We ran r2SCAN+rVV10 on Ir2La6SeS3 (C2/m, #12) and found that its Drude plasma frequency is 2.17 eV, its v_F,rms is 2.89 ×10⁵ m/s, its λ × ρ_0 is 33.3 ×10⁻¹⁶ Ω m², its minimum unscreened plasma frequency is 1.66 eV, its maximum plasma frequency is 2.49 eV and its product of bulk resistivity and mean free path (ρ_0λ) along the optimal axis is 26.7 ×10⁻¹⁶ Ω m². When Pt3GeSi2 (P2_1/m, #11) is calculated with r2SCAN meta-GGA, the (ρλ)_max (worst transport axis) is 31.5 ×10⁻¹⁶ Ω m². When In4Pd6Ba (P-6m2, #187) is calculated with r2SCAN meta-GGA, the volume-normalized absorption cross section of a small nanosphere in water (400–700 nm) is 23 μm²/μm³ and the volume-normalized absorption cross section of a small nanosphere in water (700–1350 nm) is 5.2 μm²/μm³. We ran r2SCAN meta-GGA on Al2CuRhLa (P4/nmm, #129) and found that its d_NN(Rh–Al) is 2.46 angstrom, its d_NN(Cu–Al) is 2.52 angstrom and its d_NN(La–Rh) is 3.27 angstrom. When Ca2Ni4Ga3Si (P-4m2) is calculated with r2SCAN meta-GGA, the (ρλ)_max (worst transport axis) is 24.9 ×10⁻¹⁶ Ω m² and the charge-current spin polarization P_j is 18 %. We ran r2SCAN meta-GGA on PaPb2K3O6 (P-3m1, #164) and found that its number of electrons in occupied 6d states per Pa atom is 1.7, its occupied Pa 6d band center relative to the valence band maximum is -2.57 eV, its number of electrons in occupied 5f states per Pa atom is 1.5, its occupied Pa 5f band center relative to the valence band maximum is -1.59 eV, its number of electrons in occupied 2p states per O atom is 4.8 and its occupied O 2p band center relative to the valence band maximum is -1.66 eV. When ZnIrZr4 (I422, #97) is calculated with r2SCAN meta-GGA, the number of electrons in occupied 4d states per Zr atom is 3.1, the band center ε_4d − E_F of occupied Zr states is -1.45 eV, the number of electrons in occupied 5d states per Ir atom is 8.0, the band center ε_5d − E_F of occupied Ir states is -3.25 eV, the number of electrons in occupied 3d states per Zn atom is 9.9 and the band center ε_3d − E_F of occupied Zn states is -7.36 eV. We ran r2SCAN+rVV10 on Sn6As2Te3S (C2/m) and found that its volume-normalized absorption cross section of a small nanosphere in water (400–700 nm) is 8.4 μm²/μm³ and its volume-normalized absorption cross section of a small nanosphere in water (700–1350 nm) is 2.7 μm²/μm³. We ran r2SCAN meta-GGA on AuCu2Hf3 (P4mm, #99) and found that its enthalpy of formation is -0.25 eV atom⁻¹. When PaCs2I2Cl4 (I4/mmm, #139) is calculated with HSE06 hybrid DFT, the theoretical lowest direct bandgap is 3.29 eV. When C11H14CuN4O7 (P-1, #2) is calculated with HSE06 hybrid DFT, the maximum magnitude of the atomic-sphere moment μ(Cu) is 0.72 Bohr magnetons. We ran r2SCAN + SOC on GaH2Br5 (P1, #1) and found that its spin-orbit-induced spin splitting in the valence band is 4 meV, its valence-band spin-splitting coefficient α is 0.09 eV Å, its spin splitting Δ_CB is 0.00 meV and its linear spin-splitting coefficient of the conduction band is 0.06 eV Å.